DFT results

Within r²SCAN, an O atom (bonded to 3 Ga; 3.99 Å from the defect) at interstitial H (charge +1; as a hydroxyl; nearest metals Ga at 2.2 Å, Zn at 2.4 Å, Zn at 2.5 Å, Zn at 2.6 Å and Ga at 2.7 Å) in non-crystalline Ga-Zn oxide of metal composition Ga:Zn = 1:1 (remark: not checked against measurements; a learned potential made the glass; without the cell's charged background, about 0.2 eV higher per unit of positive charge; with the core hole its sign may differ) is found to have an initial-state O 1s binding-energy shift (relative to its element's mean in the defect-free film) of -0.22 eV and an initial-state O 1s binding-energy shift (relative to the same atom without the defect) of 0.05 eV. Within r²SCAN, an O atom (bonded to 1 In, 1 Ga and 1 Zn; 1.99 Å from the defect) at interstitial H (charge +1; as a hydroxyl; nearest metals Zn at 2.4 Å, Zn at 2.4 Å, Ga at 2.7 Å, In at 2.9 Å and Zn at 3.4 Å) in low-density amorphous InGaZnO₄ (4.75 g/cm³) (remark: not checked against measurements; a learned potential made the glass; without the cell's charged background, about 0.2 eV higher per unit of positive charge; with the core hole its sign may differ) is found to have an initial-state O 1s binding-energy shift (relative to its element's mean in the defect-free film) of 0.23 eV and an initial-state O 1s binding-energy shift (relative to the same atom without the defect) of 0.23 eV. An O atom (bonded to 2 In and 3 Zn; to 2 In and 2 Zn without the defect; 2.66 Å from the defect) at interstitial H (charge -1; as H on metal; nearest metals In at 1.8 Å, Zn at 1.9 Å, Ga at 2.7 Å, In at 2.9 Å and In at 3.3 Å) in amorphous In-Ga-Zn oxide (In:Ga:Zn = 3:1:1) was studied in r²SCAN (remark: not checked against measurements; a learned potential made the glass; usually not the lowest form at this charge; without the cell's charged background, about 0.2 eV higher per unit of positive charge; with the core hole its sign may differ), where its initial-state O 1s binding-energy shift (relative to its element's mean in the defect-free film) equals -0.47 eV and its initial-state O 1s binding-energy shift (relative to the same atom without the defect) equals -0.36 eV. Within r²SCAN, an O atom (neighbours Zn at 1.99 Å (which has 4 O), In at 2.13 Å (5 O), In at 2.15 Å (5 O), In at 2.19 Å (5 O); 2.43 Å from the defect) at an O vacancy holding one H (charge +1; as H on metal; the missing O was bonded to 3 In and 1 Zn; nearest metals In at 2.0 Å, In at 2.4 Å, In at 2.5 Å, Zn at 2.9 Å and In at 3.4 Å) in amorphous indium gallium zinc oxide with an atomic ratio of In:Ga:Zn = 5:1:3 (remark: not checked against measurements; a learned potential made the glass; the structure isn't a minimum in HSE06; without the cell's charged background, about 0.2 eV higher per unit of positive charge; with the core hole its sign may differ) is found to have an initial-state O 1s binding-energy shift (relative to its element's mean in the defect-free film) of 0.27 eV and an initial-state O 1s binding-energy shift (relative to the same atom without the defect) of 0.33 eV. An O atom (bonded to 2 Ga and 1 Zn; 3.40 Å from the defect) at interstitial H (charge -1; as H on metal; nearest metals Zn at 1.8 Å, In at 1.9 Å, In at 2.8 Å, Zn at 3.1 Å and Ga at 3.3 Å) in amorphous indium gallium zinc oxide with an atomic ratio of In:Ga:Zn = 3:1:2 was studied in r²SCAN (remark: not checked against measurements; a learned potential made the glass; usually not the lowest form at this charge; without the cell's charged background, about 0.2 eV higher per unit of positive charge; with the core hole its sign may differ), where its initial-state O 1s binding-energy shift (relative to its element's mean in the defect-free film) equals 0.14 eV and its initial-state O 1s binding-energy shift (relative to the same atom without the defect) equals 0.03 eV. An O atom (of a hydroxyl; neighbours Ga at 1.89 Å (which has 4 O), Ga at 1.99 Å (5 O); H at 0.985 Å; 0.98 Å from the defect) at interstitial H (charge +1; as a hydroxyl; nearest metals Ga at 2.4 Å, Ga at 2.5 Å, Ga at 2.8 Å, Ga at 3.3 Å and Ga at 3.3 Å) in Ga₂O₃ (amorphous) was studied in r²SCAN (remark: not checked against measurements; a learned potential made the glass; includes a lasting rearrangement of the glass; without the cell's charged background, about 0.2 eV higher per unit of positive charge; with the core hole its sign may differ), where its initial-state O 1s binding-energy shift (relative to its element's mean in the defect-free film) equals 0.68 eV and its initial-state O 1s binding-energy shift (relative to the same atom without the defect) equals 1.26 eV. Within r²SCAN, an O atom (of a hydroxyl; neighbours In at 2.15 Å (which has 5 O), In at 2.22 Å (5 O), In at 2.44 Å (6 O); H at 0.967 Å; 0.97 Å from the defect) at interstitial H (charge -1; as a hydroxyl; nearest metals In at 2.5 Å, In at 2.5 Å, In at 2.6 Å, In at 2.8 Å and In at 2.8 Å) in amorphous In2O3 (remark: not checked against measurements; a learned potential made the glass; it may ionize in a larger cell; metals trap two of the electrons, and in HSE06 such forms are almost never as stable as charge +1; includes a lasting rearrangement of the glass; without the cell's charged background, about 0.2 eV higher per unit of positive charge; with the core hole its sign may differ) is found to have an initial-state O 1s binding-energy shift (relative to its element's mean in the defect-free film) of 0.49 eV and an initial-state O 1s binding-energy shift (relative to the same atom without the defect) of 0.20 eV. Within r²SCAN, an O atom (bonded to 1 In and 2 Zn; 2.90 Å from the defect) at an O vacancy holding one H (charge +1; as H on metal; the missing O was bonded to 1 In and 3 Zn; nearest metals Zn at 2.0 Å, Zn at 2.0 Å, In at 2.4 Å, Zn at 2.4 Å and Zn at 3.2 Å) in non-crystalline In-Zn oxide of metal composition In:Zn = 1:3 (remark: not checked against measurements; a learned potential made the glass; without the cell's charged background, about 0.2 eV higher per unit of positive charge; with the core hole its sign may differ) is found to have an initial-state O 1s binding-energy shift (relative to its element's mean in the defect-free film) of -0.52 eV and an initial-state O 1s binding-energy shift (relative to the same atom without the defect) of -0.02 eV. An O atom (bonded to 2 In and 1 Zn; to 2 In and 2 Zn without the defect; 3.30 Å from the defect) at an O vacancy holding one H (charge -1; as H on metal; the missing O was bonded to 4 In; nearest metals In at 1.9 Å, In at 2.4 Å, In at 2.7 Å, In at 2.9 Å and In at 3.5 Å) in amorphous indium gallium zinc oxide with an atomic ratio of In:Ga:Zn = 2:1:1 was studied in r²SCAN (remark: not checked against measurements; a learned potential made the glass; it may ionize in a larger cell; metals trap two of the electrons, and in HSE06 such forms are almost never as stable as charge +1; without the cell's charged background, about 0.2 eV higher per unit of positive charge; with the core hole its sign may differ), where its initial-state O 1s binding-energy shift (relative to its element's mean in the defect-free film) equals -0.15 eV and its initial-state O 1s binding-energy shift (relative to the same atom without the defect) equals -0.34 eV. Within r²SCAN, an O atom (bonded to 3 In and 1 Zn; 2.85 Å from the defect) at an O vacancy holding one H (charge +1; as H on metal; the missing O was bonded to 2 In, 1 Ga and 1 Zn; nearest metals Zn at 1.9 Å, In at 2.2 Å, Ga at 2.4 Å, In at 2.6 Å and Zn at 3.1 Å) in amorphous In-Ga-Zn oxide (In:Ga:Zn = 2:1:2) (remark: not checked against measurements; a learned potential made the glass; without the cell's charged background, about 0.2 eV higher per unit of positive charge; with the core hole its sign may differ) is found to have an initial-state O 1s binding-energy shift (relative to its element's mean in the defect-free film) of 0.26 eV and an initial-state O 1s binding-energy shift (relative to the same atom without the defect) of 0.10 eV. Within r²SCAN, an O atom (bonded to 1 In, 1 Ga and 2 Zn; 3.01 Å from the defect) at interstitial H (charge -1; as H on metal; nearest metals Zn at 1.6 Å, In at 2.3 Å, In at 2.6 Å, Ga at 3.4 Å and In at 3.6 Å) in amorphous indium gallium zinc oxide with an atomic ratio of In:Ga:Zn = 2:2:1 (remark: not checked against measurements; a learned potential made the glass; usually not the lowest form at this charge; without the cell's charged background, about 0.2 eV higher per unit of positive charge; with the core hole its sign may differ) is found to have an initial-state O 1s binding-energy shift (relative to its element's mean in the defect-free film) of 0.44 eV and an initial-state O 1s binding-energy shift (relative to the same atom without the defect) of 0.20 eV. An O atom (bonded to 4 In; 3.11 Å from the defect) at interstitial H (charge -1; as a hydroxyl; nearest metals In at 2.6 Å, Zn at 2.7 Å, In at 2.8 Å, Zn at 2.8 Å and Zn at 2.9 Å) in non-crystalline In-Zn oxide of metal composition In:Zn = 1:2 was studied in r²SCAN (remark: not checked against measurements; a learned potential made the glass; metals trap two of the electrons, and in HSE06 such forms are almost never as stable as charge +1; includes a lasting rearrangement of the glass; without the cell's charged background, about 0.2 eV higher per unit of positive charge; with the core hole its sign may differ), where its initial-state O 1s binding-energy shift (relative to its element's mean in the defect-free film) equals 0.49 eV and its initial-state O 1s binding-energy shift (relative to the same atom without the defect) equals 0.06 eV. An O atom (bonded to 3 In and 1 Ga; 3.06 Å from the defect) at interstitial H (charge -1; as H on metal; nearest metals In at 1.8 Å, Ga at 2.1 Å, In at 2.3 Å, Ga at 3.3 Å and In at 3.4 Å) in amorphous In-Ga oxide (In:Ga = 1:1) was studied in r²SCAN (remark: not checked against measurements; a learned potential made the glass; usually not the lowest form at this charge; without the cell's charged background, about 0.2 eV higher per unit of positive charge; with the core hole its sign may differ), where its initial-state O 1s binding-energy shift (relative to its element's mean in the defect-free film) equals -0.01 eV and its initial-state O 1s binding-energy shift (relative to the same atom without the defect) equals -0.17 eV. Within r²SCAN, an O atom (bonded to 3 In and 1 Ga; 2.83 Å from the defect) at interstitial H (charge -1; as a hydroxyl; nearest metals In at 2.6 Å, Ga at 2.7 Å, In at 2.7 Å, In at 3.1 Å and Zn at 3.2 Å) in amorphous In-Ga-Zn oxide (In:Ga:Zn = 10:1:1) (remark: not checked against measurements; a learned potential made the glass; metals trap two of the electrons, and in HSE06 such forms are almost never as stable as charge +1; includes a lasting rearrangement of the glass; without the cell's charged background, about 0.2 eV higher per unit of positive charge; with the core hole its sign may differ) is found to have an initial-state O 1s binding-energy shift (relative to its element's mean in the defect-free film) of 0.17 eV and an initial-state O 1s binding-energy shift (relative to the same atom without the defect) of 0.12 eV. An O atom (bonded to 2 Ga and 1 Zn; to 2 Ga and 2 Zn without the defect; 2.84 Å from the defect) at an O vacancy holding one H (charge -1; as H on metal; the missing O was bonded to 2 Ga and 1 Zn; nearest metals Ga at 1.3 Å, Ga at 2.0 Å, Zn at 2.1 Å, Ga at 3.1 Å and Ga at 3.3 Å) in non-crystalline Ga-Zn oxide of metal composition Ga:Zn = 2:1 was studied in r²SCAN (remark: not checked against measurements; a learned potential made the glass; metals trap two of the electrons, and in HSE06 such forms are almost never as stable as charge +1; without the cell's charged background, about 0.2 eV higher per unit of positive charge; with the core hole its sign may differ), where its initial-state O 1s binding-energy shift (relative to its element's mean in the defect-free film) equals -0.51 eV and its initial-state O 1s binding-energy shift (relative to the same atom without the defect) equals -0.09 eV. An O atom (bonded to 4 In; 2.93 Å from the defect) at an O vacancy holding one H (charge +1; as H on metal; the missing O was bonded to 4 In; nearest metals In at 2.0 Å, In at 2.4 Å, In at 2.5 Å, In at 2.6 Å and In at 3.2 Å) in non-crystalline In-Ga oxide of metal composition In:Ga = 3:1 was studied in r²SCAN (remark: not checked against measurements; a learned potential made the glass; without the cell's charged background, about 0.2 eV higher per unit of positive charge; with the core hole its sign may differ), where its initial-state O 1s binding-energy shift (relative to its element's mean in the defect-free film) equals 0.04 eV and its initial-state O 1s binding-energy shift (relative to the same atom without the defect) equals 0.13 eV. An O atom (bonded to 4 In; to 3 In without the defect; 3.36 Å from the defect) at an O vacancy (charge +2; the missing O was bonded to 3 In and 1 Ga; nearest metals Ga at 2.1 Å, In at 2.2 Å, In at 2.6 Å, In at 2.6 Å and Ga at 3.3 Å) in non-crystalline In-Ga oxide of metal composition In:Ga = 2:1 was studied in r²SCAN (remark: not checked against measurements; a learned potential made the glass; without the cell's charged background, about 0.2 eV higher per unit of positive charge; with the core hole its sign may differ), where its initial-state O 1s binding-energy shift (relative to its element's mean in the defect-free film) equals 0.78 eV and its initial-state O 1s binding-energy shift (relative to the same atom without the defect) equals 0.47 eV. Within r²SCAN, an O atom (bonded to 1 Ga and 3 Zn; 3.64 Å from the defect) at interstitial H (charge +1; as a hydroxyl; nearest metals Zn at 2.5 Å, Zn at 2.5 Å, Zn at 2.5 Å, Zn at 2.9 Å and Ga at 2.9 Å) in non-crystalline Ga-Zn oxide of metal composition Ga:Zn = 1:2 (remark: not checked against measurements; a learned potential made the glass; without the cell's charged background, about 0.2 eV higher per unit of positive charge; with the core hole its sign may differ) is found to have an initial-state O 1s binding-energy shift (relative to its element's mean in the defect-free film) of 0.56 eV and an initial-state O 1s binding-energy shift (relative to the same atom without the defect) of 0.01 eV. Within r²SCAN, interstitial H (charge +1) in amorphous indium gallium zinc oxide with an atomic ratio of In:Ga:Zn = 4:2:3 (remark: not checked against measurements; a learned potential made the glass; without the cell's charged background, about 0.2 eV higher per unit of positive charge; with the core hole its sign may differ; some sites aren't minima in HSE06; some sites include a lasting rearrangement of the glass) is found to have an initial-state O 1s binding-energy shift (averaged over the O other than a hydroxyl's within 4 Å of the defect, relative to the same atoms without it, mean over 23 sites) of 0.09 eV, an initial-state O 1s binding-energy shift (averaged over the O other than a hydroxyl's within 4 Å of the defect, relative to the same atoms without it, lowest of 23 sites) of -0.10 eV and an initial-state O 1s binding-energy shift (averaged over the O other than a hydroxyl's within 4 Å of the defect, relative to the same atoms without it, highest of 23 sites) of 0.22 eV. An O atom (bonded to 1 In, 1 Ga and 1 Zn; 2.91 Å from the defect) at interstitial H (charge -1; as H on metal; nearest metals Ga at 1.5 Å, Ga at 2.3 Å, Zn at 2.5 Å, Zn at 3.0 Å and Ga at 3.1 Å) in amorphous indium gallium zinc oxide with an atomic ratio of In:Ga:Zn = 1:1:4 was studied in r²SCAN (remark: not checked against measurements; a learned potential made the glass; usually not the lowest form at this charge; without the cell's charged background, about 0.2 eV higher per unit of positive charge; with the core hole its sign may differ), where its initial-state O 1s binding-energy shift (relative to its element's mean in the defect-free film) equals -0.05 eV and its initial-state O 1s binding-energy shift (relative to the same atom without the defect) equals -0.02 eV. Within r²SCAN, an O atom (bonded to 1 In and 3 Zn; 3.46 Å from the defect) at an O vacancy holding one H (charge -1; as H on metal; the missing O was bonded to 2 In and 2 Zn; nearest metals Zn at 1.8 Å, In at 2.0 Å, Zn at 2.3 Å, In at 2.7 Å and In at 3.7 Å) in amorphous indium gallium zinc oxide with an atomic ratio of In:Ga:Zn = 5:1:6 (remark: not checked against measurements; a learned potential made the glass; it may ionize in a larger cell; metals trap two of the electrons, and in HSE06 such forms are almost never as stable as charge +1; without the cell's charged background, about 0.2 eV higher per unit of positive charge; with the core hole its sign may differ) is found to have an initial-state O 1s binding-energy shift (relative to its element's mean in the defect-free film) of -0.20 eV and an initial-state O 1s binding-energy shift (relative to the same atom without the defect) of -0.02 eV. Within r²SCAN, an O atom (bonded to 2 In and 2 Ga; 3.42 Å from the defect) at an O vacancy holding one H (charge -1; as H on metal; the missing O was bonded to 4 In; nearest metals In at 2.0 Å, In at 2.1 Å, In at 2.2 Å, In at 2.8 Å and Ga at 3.3 Å) in non-crystalline In-Ga oxide of metal composition In:Ga = 1:2 (remark: not checked against measurements; a learned potential made the glass; metals trap two of the electrons, and in HSE06 such forms are almost never as stable as charge +1; without the cell's charged background, about 0.2 eV higher per unit of positive charge; with the core hole its sign may differ) is found to have an initial-state O 1s binding-energy shift (relative to its element's mean in the defect-free film) of 0.22 eV and an initial-state O 1s binding-energy shift (relative to the same atom without the defect) of 0.21 eV. An O atom (bonded to 4 Zn; 3.78 Å from the defect) at interstitial H (charge -1; as H on metal; nearest metals Ga at 1.6 Å, Zn at 1.9 Å, Ga at 2.5 Å, Zn at 3.2 Å and Zn at 3.5 Å) in amorphous indium gallium zinc oxide with an atomic ratio of In:Ga:Zn = 1:3:6 was studied in r²SCAN (remark: not checked against measurements; a learned potential made the glass; usually not the lowest form at this charge; without the cell's charged background, about 0.2 eV higher per unit of positive charge; with the core hole its sign may differ), where its initial-state O 1s binding-energy shift (relative to its element's mean in the defect-free film) equals 0.16 eV and its initial-state O 1s binding-energy shift (relative to the same atom without the defect) equals 0.00 eV. An O atom (bonded to 1 In and 2 Ga; 3.02 Å from the defect) at an O vacancy holding one H (charge +1; as H on metal; the missing O was bonded to 2 In, 1 Ga and 1 Zn; nearest metals Ga at 1.7 Å, In at 2.1 Å, In at 2.6 Å, Zn at 2.6 Å and Ga at 3.7 Å) in amorphous In-Ga-Zn oxide (In:Ga:Zn = 1:3:2) was studied in r²SCAN (remark: not checked against measurements; a learned potential made the glass; without the cell's charged background, about 0.2 eV higher per unit of positive charge; with the core hole its sign may differ), where its initial-state O 1s binding-energy shift (relative to its element's mean in the defect-free film) equals 0.24 eV and its initial-state O 1s binding-energy shift (relative to the same atom without the defect) equals 0.08 eV. An O atom (of a hydroxyl; neighbours Ga at 1.87 Å (which has 5 O), In at 2.19 Å (5 O); H at 0.978 Å; 0.98 Å from the defect) at interstitial H (charge +1; as a hydroxyl; nearest metals Ga at 2.4 Å, Ga at 2.5 Å, In at 2.7 Å, Ga at 2.8 Å and Ga at 3.0 Å) in non-crystalline In-Ga oxide of metal composition In:Ga = 1:5 was studied in r²SCAN (remark: not checked against measurements; a learned potential made the glass; without the cell's charged background, about 0.2 eV higher per unit of positive charge; with the core hole its sign may differ), where its initial-state O 1s binding-energy shift (relative to its element's mean in the defect-free film) equals 0.81 eV and its initial-state O 1s binding-energy shift (relative to the same atom without the defect) equals 1.53 eV. Within r²SCAN, an O atom (bonded to 1 Ga and 3 Zn; 2.97 Å from the defect) at an O vacancy (charge +2; the missing O was bonded to 1 In and 3 Zn; nearest metals Zn at 2.0 Å, Zn at 2.0 Å, Zn at 2.3 Å, In at 2.4 Å and In at 3.3 Å) in amorphous indium gallium zinc oxide with an atomic ratio of In:Ga:Zn = 1:1:2 (remark: not checked against measurements; a learned potential made the glass; includes a lasting rearrangement of the glass; without the cell's charged background, about 0.2 eV higher per unit of positive charge; with the core hole its sign may differ) is found to have an initial-state O 1s binding-energy shift (relative to its element's mean in the defect-free film) of 0.63 eV and an initial-state O 1s binding-energy shift (relative to the same atom without the defect) of 0.30 eV. Within r²SCAN, an O atom (bonded to 1 In, 1 Ga and 1 Zn; 3.83 Å from the defect) at an O vacancy (charge 0; the missing O was bonded to 2 In and 1 Zn; nearest metals In at 1.6 Å, In at 2.3 Å, Ga at 2.8 Å, Zn at 2.9 Å and Ga at 3.4 Å) in amorphous indium gallium zinc oxide with an atomic ratio of In:Ga:Zn = 3:2:1 (remark: not checked against measurements; a learned potential made the glass; with the core hole its sign may differ) is found to have an initial-state O 1s binding-energy shift (relative to its element's mean in the defect-free film) of -0.06 eV and an initial-state O 1s binding-energy shift (relative to the same atom without the defect) of 0.34 eV.